Simulation summary

We ran transition-state theory on r2SCAN+rVV10 on dichlorobis(cyclopentadienyl)hafnium adsorbed on a full inhibitor layer of aniline (bound by aniline → C6H6N* + ½ H2; 2.7 per nm²), less one molecule per cell, on bare tungsten(110) (simulation cell cross-section 1.48 nm²) (remark: not checked against measurements; with estimated vibrations) and found that its Arrhenius desorption activation energy of the intact molecule at 250 °C is 1.56 eV, its log10(ν<sub>des</sub> / s⁻¹) for desorption of the intact molecule at 250 °C is 18.8, its log10 k<sub>des</sub> (k<sub>des</sub> in s⁻¹) for desorption of the intact molecule at 150 °C is 0.1, its log10 k<sub>des</sub> (k<sub>des</sub> in s⁻¹) for desorption of the intact molecule at 250 °C is 3.7 and its log10 k<sub>des</sub> (k<sub>des</sub> in s⁻¹) for desorption of the intact molecule at 350 °C is 6.1.

We ran transition-state theory on r2SCAN+rVV10 on H2O adsorbed on a full inhibitor layer of butyltrihydroxysilane (bound by Si(nBu)(OH)3 + H* → SiC4H11O2* + H2O; 2.8 per nm²) on a-SiO<sub>2</sub> (4.1 OH/nm²) (simulation cell cross-section 1.45 nm²) (remark: this method missed its lab check on layers' densities and losses; one patch of a glass that a learned potential made; the slab has a lower form) and found that its Arrhenius desorption activation energy of the intact molecule at 250 °C is 0.72 eV, its log10(ν<sub>des</sub> / s⁻¹) for desorption of the intact molecule at 250 °C is 16.0, its log10 k<sub>des</sub> (k<sub>des</sub> in s⁻¹) for desorption of the intact molecule at 150 °C is 7.5, its log10 k<sub>des</sub> (k<sub>des</sub> in s⁻¹) for desorption of the intact molecule at 250 °C is 9.1, its log10 k<sub>des</sub> (k<sub>des</sub> in s⁻¹) for desorption of the intact molecule at 350 °C is 10.2 and its log10 k<sub>des</sub> (k<sub>des</sub> in s⁻¹) for desorption of the intact molecule at 450 °C is 11.0.

When tetrakis(dimethylamido)hafnium adsorbed on a full inhibitor layer of FC6H4NH2 (bound by FC6H4NH2 + OH* → C6H5NF* + H2O; 3.3 per nm²) on a-HfO<sub>2</sub> (6.7 OH/nm²) (simulation cell cross-section 1.19 nm²) is calculated with transition-state theory on r2SCAN+rVV10 (remark: not checked against measurements; one patch of a glass that a learned potential made; with estimated vibrations), the Arrhenius desorption activation energy of the intact molecule at 250 °C is 0.75 eV, the log10(ν<sub>des</sub> / s⁻¹) for desorption of the intact molecule at 250 °C is 19.1, the log10 k<sub>des</sub> (k<sub>des</sub> in s⁻¹) for desorption of the intact molecule at 150 °C is 10.2, the log10 k<sub>des</sub> (k<sub>des</sub> in s⁻¹) for desorption of the intact molecule at 250 °C is 11.9 and the log10 k<sub>des</sub> (k<sub>des</sub> in s⁻¹) for desorption of the intact molecule at 350 °C is 13.0.

When bis(ethylcyclopentadienyl)ruthenium adsorbed on a full inhibitor layer of 2,2,6,6-tetramethyl-3,5-heptanedione (enol) (bound by Hthd → C11H19O2* + ½ H2; 1.7 per nm²) on clean TiN(100) surface (simulation cell cross-section 1.78 nm²) is calculated with transition-state theory on r2SCAN+rVV10 (remark: not checked against measurements; its electronic state is in doubt; with estimated vibrations), the Arrhenius desorption activation energy of the intact molecule at 250 °C is 0.61 eV, the log10(ν<sub>des</sub> / s⁻¹) for desorption of the intact molecule at 250 °C is 18.2, the log10 k<sub>des</sub> (k<sub>des</sub> in s⁻¹) for desorption of the intact molecule at 150 °C is 11.0 and the log10 k<sub>des</sub> (k<sub>des</sub> in s⁻¹) for desorption of the intact molecule at 250 °C is 12.4.

When bis(ethylcyclopentadienyl)ruthenium adsorbed on a full inhibitor layer of 1,3-diisopropylimidazol-2-ylidene (bound by IiPr → C9H15N2* + ½ H2; 1.9 per nm²) on bare ruthenium(0001) (simulation cell cross-section 1.57 nm²) is calculated with transition-state theory on r2SCAN+rVV10 (remark: not checked against measurements; with estimated vibrations), the Arrhenius desorption activation energy of the intact molecule at 250 °C is 0.56 eV, the log10(ν<sub>des</sub> / s⁻¹) for desorption of the intact molecule at 250 °C is 18.2, the log10 k<sub>des</sub> (k<sub>des</sub> in s⁻¹) for desorption of the intact molecule at 150 °C is 11.6 and the log10 k<sub>des</sub> (k<sub>des</sub> in s⁻¹) for desorption of the intact molecule at 250 °C is 12.9.

We ran transition-state theory on HSE06-D3(BJ)//r2SCAN+rVV10 on tris(methylcyclopentadienyl)yttrium adsorbed on NH<sub>2</sub>/NH-terminated amorphous Si<sub>3</sub>N<sub>4</sub> (4.3 NH<sub>2</sub>/nm², 4.3 NH/nm²) (simulation cell cross-section 1.16 nm²) (remark: not checked against measurements; one patch of a glass that a learned potential made; the reference surface relaxed to a lower form; the slab has a lower form) and found that its Arrhenius desorption activation energy of the intact molecule at 250 °C is 1.49 eV, its log10 k<sub>des</sub> (k<sub>des</sub> in s⁻¹) for desorption of the intact molecule at 150 °C is 1.7, its log10 k<sub>des</sub> (k<sub>des</sub> in s⁻¹) for desorption of the intact molecule at 250 °C is 5.1, its log10 k<sub>des</sub> (k<sub>des</sub> in s⁻¹) for desorption of the intact molecule at 350 °C is 7.4 and its log10 k<sub>des</sub> (k<sub>des</sub> in s⁻¹) for desorption of the intact molecule at 450 °C is 9.0.

We ran transition-state theory on rev-vdW-DF2//r2SCAN+rVV10 on (1-ethyl-1,4-cyclohexadiene)(ethylbenzene)ruthenium adsorbed on bare copper(111) (simulation cell cross-section 1.48 nm²) (remark: this method missed its lab check on desorption) and found that its Arrhenius desorption activation energy of the intact molecule at 250 °C is 0.88 eV, its log10 k<sub>des</sub> (k<sub>des</sub> in s⁻¹) for desorption of the intact molecule at 150 °C is 7.2, its log10 k<sub>des</sub> (k<sub>des</sub> in s⁻¹) for desorption of the intact molecule at 250 °C is 9.3, its log10 k<sub>des</sub> (k<sub>des</sub> in s⁻¹) for desorption of the intact molecule at 350 °C is 10.6 and its log10 k<sub>des</sub> (k<sub>des</sub> in s⁻¹) for desorption of the intact molecule at 450 °C is 11.5.